Simulation summary

cubic GaAs [F-43m, no. 216], Ni_i at the core of the undissociated screw dislocation, Burgers vector 1/2⟨110⟩, line along ⟨110⟩, core structure: glide set, reconstructed with a double period, one defect per 16.0 Å of line | HSE06 on r2SCAN geometries (remark: not checked against measurements) | most stable charge state at the dislocation core with the Fermi level at mid-gap: 0.00 e | ground-state charge of the defect in bulk material away from the dislocation, E_F at the middle of the band gap: 0.00 e | charge transition level ε(+1/0) in the bulk, relative to the VBM: 0.60 eV
bare hexagonal La2O3(0001) after exchange of 0.8 O/nm², each for 2 Cl, reaction O(surface) + Cl2(g) → 2 Cl(surface) + 1/2 O2(g), 1.20 nm^2 surface supercell | r2SCAN+rVV10 (remark: not checked against measurements) | ΔE_r averaged over coverage from 0 to this value: -2.12 eV
formation of [NbO(HSO4)(SO4)(H2O)3] from [Nb(SO4)(OH)3(H2O)2], HSO4⁻ and H⁺ in aqueous solution with release of H2O, ligand, in any protonation state: sulfate | ωB97M-V/SMD//B3LYP-D4 with 12 explicit outer waters (remark: not checked against measurements, and ωB97M-V/SMD's mean absolute error on binding constants is 2.5 log units) | log K value for the reaction at 25 °C: -4.4 | standard Gibbs free energy of reaction at 25 °C: 25.3 kJ/mol
2HF-mediated cleavage of the Si–O bond in the SiO_xN_y cluster Si(NH2)3–OSiH3 in aqueous solution, 1 M pre-complexed etchant, +3 explicit H2O, associative route | ωB97M-V/C-PCM//B3LYP-D4 (remark: this method missed its lab check) | ΔG_RC relative to isolated reactants (T = 25 °C): 1.5 kJ/mol | ΔG at 25 °C from the separated reactants to the first transition state (Si–F bond formation with hydrogen transfer): 9.9 kJ/mol | ΔG of the first intermediate (adduct) vs. separated reactants at 25 °C: -45.7 kJ/mol | free energy of the hydrogen-transfer transition state TS2 with respect to the isolated reactants at 25 °C: -35.1 kJ/mol | second-intermediate free energy referenced to the free reactants (adduct, 25 °C): -65.4 kJ/mol | relative Gibbs energy of the third transition state (Si-F bond formation, 25 °C, separated reactants = 0): -37.9 kJ/mol
hydrolytic cleavage of the aluminum–oxygen bond of the Al2O3 model compound Al(OH)F(H2O)-OAl(OH)2(H2O) by H2O in an aqueous medium, hydrolysis in pure H₂O, 3 explicit waters in addition to the reactants | LC-ωPBE-D3(BJ)/SMD//B3LYP-D4 (remark: this method missed its lab check; the change with temperature is unreliable; the metal has fewer neighbors than in many solids, so may react far more easily than its film; the metal may hold too few waters; ωB97M-V's barriers on metals are below measured ones; forms with a further bridge, which can be much lower, were left out) | decadic logarithm of the Eyring–Polanyi rate per bond in s⁻¹ at 80 °C in neat water: 6.3
trigonal Al3Ni2 [P-3m1, no. 164], vacancy-mediated migration of Si, substitutional on the Ni site, paired with V_Ni | r2SCAN (remark: not checked against measurements; the whole cell distorts, so it may depend on the cell's size; an upper bound; activation energies built on it missed their lab check) | migration barrier in all three dimensions: 2.98 eV | E_saddle,max (solute hops) − E_min (solute–vacancy pair): 1.64 eV
bare RuAl(110), C atom (bonded to 3 H and C) of intact adsorbed Pt(MeCp)Me3, coverage 1.00 per nm² | RPBE ΔSCF on r2SCAN+rVV10 geometries (remark: not checked against measurements; partly dissociated, with a bond stretched by over 18%; at best metastable, as a reacted form is lower) | core-level C 1s binding-energy shift (relative to C bonded to 3 H and C in gaseous Pt(MeCp)Me3, after adding the adsorbate-free surface's work function): -1.68 eV
F2 adsorbed on CH3-terminated Si(111), with one CH3 on each top Si atom, coverage 0.87 per nm², reacted: split into CH3F (with CH3 from the surface, unbound) and F (on Si), 1 F-F bond opened | RPBE-D3//r2SCAN+rVV10 (remark: not checked against measurements) | reactive chemisorption energy, gas-phase reference (negative = exothermic): -5.65 eV
interstitial Ti in amorphous Ru50Ti50, geometry-optimized from the largest cavities, site average | RPBE on r2SCAN geometries (remark: not checked against measurements; a learned potential made the glass) | incorporation energy with respect to bulk Ti: -0.45 eV | saddle-point solution energy of the lowest-barrier hop vs. bulk Ti: 0.93 eV
theta-Al2O3 [C2/m, no. 12], complex of an O vacancy and a Si atom occupying an Al lattice site (VO–SiAl), charge 0, spin 1/2, on the Al site with 4 O at a mean 1.77 Å and the O site with 3 Al at a mean 1.79 Å, about C1 symmetry, nucleus: O with 1 Si at 1.75 Å and 3 Al at 1.94 to 2.10 Å, 4.46 Å from the atom with the most spin | DD-PBE0 on HSE06 geometries | ¹⁷O hyperfine coupling (A_xx + A_yy + A_zz)/3: -49.4 MHz | A_dip(¹⁷O) (A∥ = A_iso + 2A_dip): -5.25 MHz | e²qQ/h for ¹⁷O: -2.82 MHz | atomic spin population (Voronoi partitioning): 0.036 electrons
a-Al2O3 on a-InGaZnO4, In atom (bonded to 5 O at 2.07 to 2.37 Å and 1 N at 2.29 Å; bonded to the added N; 0.5 Å into the amorphous Al2O3 from the interface) at an O vacancy with added N (charge +5; 1.8 Å into the amorphous Al2O3 from the interface) in a stack | r2SCAN ΔSCF on HSE06 geometries (remark: atoms' shifts narrowly missed their lab check; one small model of the interface; includes a wider rearrangement of the stack; an unsure alignment; atoms move off their sites) | E_B(In 3d, with defect) − E_B(In 3d, same atom without defect): 1.20 eV
cubic CoSi [P213, no. 198], isolated 1.75 nm thick (100) slab, 32 atomic planes, top and bottom Co/Si-terminated and truncated 0.87 Å above the next Co/Si plane, ordered F adatoms on the top face at a coverage of 5.2 nm⁻², 300 K, in-plane transport along the better-conducting <100> axis | RPBE on rescaled r2SCAN geometries (remark: not checked against measurements; functionals differ widely on its moments) | ballistic-limit G/W: 4.20 G₀/nm | Sharvin conductance per unit area: 0.183 ×10¹⁵ S/m² | ballistic conductance per unit area relative to bulk: 2.42 | conductivity relative to bulk at the same constant relaxation time: 1.96 | relative contribution of the majority spin channel to the total ballistic conductance: 58 % | ballistic conductance normalised by that of the bare film for the same transport direction: 0.829